GGA-PBEsol gives orthorhombic chromium cobalt bromide CrCoBr₄ (Cmmm) a maximum first-shell bond length around cobalt of 2.580 Å.